First-principles data

r2SCAN+U run on BiCo₃O₈ (No. 76) finished: density = 6.10 g/cm³, energy above competing phases = 189 meV/atom
r2SCAN meta-GGA run on HgCr₂S₄ (No. 227) finished: density = 5.27 g/cm³, energy above competing phases = -39 meV/atom, cohesive energy = 3.60 eV/atom [lab value: density 5.32 g/cm³ (spinel)]
r2SCAN meta-GGA run on CaPd5Ga2 (I4/mmm), no spin finished: density = 9.26 g/cm³, states at Fermi level = 0.346 per eV per atom
r2SCAN meta-GGA run on MgMn2 (P63/mmc) finished: density = 4.40 g/cm³, energy above competing phases = 42 meV/atom, cohesive energy = 2.69 eV/atom, states at Fermi level = 0.55 per eV per atom
r2SCAN meta-GGA run on rock-salt ScSb finished: density = 5.44 g/cm³, energy above competing phases = -209 meV/atom, cohesive energy = 4.41 eV/atom, states at Fermi level = 0.14 per eV per atom [lab value: cohesive energy 774 kJ/mol, or 4.01 eV per atom (heats of formation)]
PBE0 run on SmCrTeO₆ (No. 163) finished: density = 6.20 g/cm³, energy above competing phases = -24 meV/atom
r2SCAN meta-GGA run on ZrSnO₄ (No. 65) finished: density = 6.06 g/cm³, energy above competing phases = 41 meV/atom, cohesive energy = 6.15 eV/atom
r2SCAN+rVV10 run on Ac₂Ge₂Te (No. 166) finished: density = 7.89 g/cm³, energy above competing phases = -2 meV/atom, cohesive energy = 4.87 eV/atom, states at Fermi level = 0.37 per eV per atom
r2SCAN meta-GGA run on Ti₂VC₃ (No. 164) finished: density = 5.22 g/cm³, energy above competing phases = 15 meV/atom, cohesive energy = 6.99 eV/atom, states at Fermi level = 0.35 per eV per atom
r2SCAN meta-GGA run on Rb₂LiScF₆ (No. 225) finished: density = 3.90 g/cm³, energy above competing phases = -7 meV/atom, cohesive energy = 4.84 eV/atom
r2SCAN meta-GGA run on DyNiGe (No. 62) finished: density = 9.31 g/cm³, energy above competing phases = -38 meV/atom, states at Fermi level = 0.55 per eV per atom
r2SCAN meta-GGA run on ErFe₂Co₃ (No. 65) finished: density = 8.95 g/cm³, energy above competing phases = 81 meV/atom, states at Fermi level = 0.56 per eV per atom
r2SCAN+rVV10 run on Ra₅Sb₂O₂ (No. 123) finished: density = 7.17 g/cm³, energy above competing phases = 42 meV/atom, cohesive energy = 4.00 eV/atom
r2SCAN+rVV10 run on CuAlTeSe (I212121) finished: density = 5.11 g/cm³, energy above competing phases = 26 meV/atom, cohesive energy = 3.80 eV/atom
r2SCAN meta-GGA run on MnCoAs (Pnma) finished: density = 7.87 g/cm³, energy above competing phases = 37 meV/atom, cohesive energy = 3.90 eV/atom, states at Fermi level = 0.26 per eV per atom
GGA-PBEsol run on V₅Ge₄ (No. 62) finished: density = 7.27 g/cm³, energy above competing phases = 88 meV/atom, states at Fermi level = 0.96 per eV per atom
r2SCAN meta-GGA run on MgAl₁₀O₁₆ (No. 12) finished: density = 3.67 g/cm³, cohesive energy = 6.30 eV/atom
r2SCAN meta-GGA run on KLiBaZnF₆ (No. 216) finished: density = 4.62 g/cm³, energy above competing phases = -1 meV/atom, cohesive energy = 4.44 eV/atom
r2SCAN+U run on Ba₂VO₄ (No. 14) finished: density = 5.33 g/cm³, energy above competing phases = -8 meV/atom
r2SCAN meta-GGA run on Hf₅AgSb₃ (No. 193), NM calculation finished: density = 12.18 g/cm³, cohesive energy = 5.21 eV/atom, states at Fermi level = 0.425 per eV per atom
r2SCAN meta-GGA run on cotunnite-type CaH₂ finished: density = 1.98 g/cm³, energy above competing phases = -350 meV/atom, cohesive energy = 2.92 eV/atom [lab value: density 1.9 g/cm³ (298 K), cohesive energy 2.75 eV per atom]
r2SCAN meta-GGA run on ScC (No. 139) finished: density = 3.37 g/cm³, cohesive energy = 6.01 eV/atom, states at Fermi level = 0.357 per eV per atom [lab value: ScC (Fm-3m): density 3.59 g/cm³]
r2SCAN meta-GGA run on Li₄Fe₃GaO₈ (No. 166) finished: density = 4.53 g/cm³, cohesive energy = 4.81 eV/atom
r2SCAN+rVV10 run on delafossite AgInO2 (R-3m) finished: density = 7.26 g/cm³, energy above competing phases = -22 meV/atom, cohesive energy = 4.15 eV/atom
r2SCAN meta-GGA run on Cu₂CdSnSe₃S (No. 8) finished: density = 5.50 g/cm³, energy above competing phases = 13 meV/atom, cohesive energy = 3.30 eV/atom
r2SCAN meta-GGA run on VPd₁₅Sn₄ (No. 123) finished: density = 11.20 g/cm³, energy above competing phases = 1 meV/atom, cohesive energy = 4.42 eV/atom, states at Fermi level = 0.21 per eV per atom
r2SCAN+rVV10 run on alpha-SnS (No. 62) finished: density = 5.08 g/cm³, energy above competing phases = -91 meV/atom, cohesive energy = 3.77 eV/atom [lab value: density 5.08 g/cm³ (orthorhombic), cohesive energy 682 kJ/mol, or 3.53 eV per atom (heats of formation)]
r2SCAN meta-GGA run on PbMoF₆ (No. 2) finished: density = 6.45 g/cm³, energy above competing phases = -24 meV/atom, cohesive energy = 4.37 eV/atom
r2SCAN meta-GGA run on Na3V3O8 (P-3m1) finished: density = 3.32 g/cm³, cohesive energy = 5.33 eV/atom
r2SCAN meta-GGA run on Sr₂AuSb (No. 225) finished: density = 6.69 g/cm³, cohesive energy = 3.46 eV/atom
r2SCAN meta-GGA run on LiAgF₂ (No. 166) finished: density = 5.36 g/cm³, energy above competing phases = 28 meV/atom, cohesive energy = 3.69 eV/atom
r2SCAN meta-GGA run on orthorhombic CaTiO₃ finished: density = 4.05 g/cm³, energy above competing phases = -32 meV/atom, cohesive energy = 6.51 eV/atom [lab value: density 3.98 g/cm³ (298 K)]